First-principles data

| Crystal | Symmetry | System | Method | Remark | Result | experimental value |
|---|---|---|---|---|---|---|
| Ni2Zr5Th | Amm2, orthorhombic | - | r2SCAN with the coupling to phonons | - | Sommerfeld coefficient γ in r2SCAN 54.51 mJ/(mol K²) | - |
| ZnCr2ZrSe6 | P-3m1 | - | r2SCAN+rVV10 | the magnetic order is undecided | largest atomic moment 2.97 μB; magnetisation 0.33 T; lead of parallel spins over the best other order 0.0 meV per magnetic atom | - |
| orthorhombic lead chromate | - | - | r2SCAN+rVV10 | - | net moment 0.00 μB per atom | - |
| Fe5Pt3 | I4/mmm | double counting: fixed, bands: r2scan, kelvin: 600 | r2SCAN+DMFT at 600 K with a fixed double counting, paramagnetic | - | paramagnet's gap by DMFT 0.0 eV; paramagnet's largest lasting local moment along one axis by DMFT 2.30 μB; largest instantaneous local moment along one axis by DMFT 2.66 μB | - |
| VMnF4 | Cmmm, orthorhombic | - | r2SCAN+U | - | gain of a spin spiral over the lowest collinear order 0.0 meV per magnetic atom; twist of the spin spiral 0 ° per nm; angle from collinear of the spiral's nearest spins that turn 0.00 °; share of a twist's cost that competing couplings take away 10 % | - |
| (BF3)(PF3) | P21/m | - | r2SCAN+rVV10 | - | volume 14.4 Å³ per atom | - |
| SnInMnCu3O6 | C2, monoclinic | - | r2SCAN+U | - | volume 13.2 Å³ per atom | - |
| YCuO3 | Pnma | - | r2SCAN | - | net moment 0.00 μB per atom | - |
| WInO | P-1, triclinic | - | r2SCAN | - | volume 17.9 Å³ per atom | - |
| Ta3Ni4Sn4 | I-42m | (101) surface, no spin | r2SCAN | - | surface energy 1.75 J/m² | - |
| GeSe2S | Pna21, orthorhombic | - | HSEsol | - | net moment 0.00 μB per atom | - |
| Al8Fe4Ho | I4/mmm, tetragonal | - | PBEsol+DMFT at 600 K with a fixed double counting | 4f levels left out | magnetic ions' share of the states at the poorer edge of the gap by DMFT, taken as 0 if there is no gap or a wide band sets it 0.00 % | - |
| Co2CrVSi2(112) slab | P21/m, monoclinic | - | PBEsol | - | work function 4.84 eV | - |
| Au5La3Si2 | P-6m2, hexagonal | - | r2SCAN | - | net moment 0.00 μB per atom | - |
| CrMnBO4 | Pnma, orthorhombic | - | r2SCAN+U | - | volume 9.3 Å³ per atom | - |
| FeOsO4 | P21212 | - | r2SCAN | - | energy of formation -1.37 eV per atom | - |
| K6OSe2(131) slab | Cmce, orthorhombic | - | r2SCAN | - | ionization potential 2.14 eV | - |
| RuIrSn6 | P63/mmc | - | r2SCAN | - | volume 26.2 Å³ per atom | - |
| MoTi3 | Fm-3m, cubic | - | r2SCAN | - | density 6.01 g/cm³; energy above competing phases 57 meV/atom; cohesive energy 4.93 eV/atom; states at Fermi level 1.28 per eV per atom | - |
| rhombohedral BiBa2SbO6 | - | - | r2SCAN | - | net moment 0.00 μB per atom | - |
| Na3AlRu2Si2O12 | I41/acd | - | r2SCAN | - | volume 10.9 Å³ per atom | - |
| CaBe(CO3)2 | C2221 | gap: HSE06, wavelength: 589, thickness: 500 | r2SCAN | - | calculated Kane energy of the transition across the least direct gap 0.12 eV | - |
| paramelaconite (Cu4O3) | - | - | r2SCAN+U+rVV10 | - | density 6.10 g/cm³; energy above competing phases 8 meV/atom | density 6.04 g/cm³ (paramelaconite, tetragonal) |
| Cd4BeO5 | I41/amd | - | r2SCAN | - | net moment 0.00 μB per atom | - |
| InSi | Cccm, orthorhombic | - | r2SCAN | - | volume 23.6 Å³ per atom | - |
| Mn2Ca3Si4O14 | C2/c, monoclinic | - | r2SCAN+U | - | volume 11.8 Å³ per atom | - |
| Mo2Se5 | P1 | - | r2SCAN+rVV10 | - | volume 22.1 Å³ per atom | - |
| Pb5NiHo | C2/m, monoclinic | - | r2SCAN | - | energy of formation -0.18 eV per atom | - |
| Mo2O2BrCl5 | P21 | - | r2SCAN+U+rVV10 | - | net moment 0.00 μB per atom | - |
| MoY | P21/c, monoclinic | - | r2SCAN | - | density 6.51 g/cm³; energy above competing phases 96 meV/atom; cohesive energy 4.78 eV/atom; states at Fermi level 0.84 per eV per atom | - |
| Ru2Fe2Na2O9 | P-3c1, trigonal | - | r2SCAN | - | energy of formation -1.40 eV per atom | - |
| In2Pt5Ba | Pnma, orthorhombic | - | r2SCAN | - | density 13.50 g/cm³; energy above competing phases 100 meV/atom; cohesive energy 4.99 eV/atom; states at Fermi level 0.49 per eV per atom | - |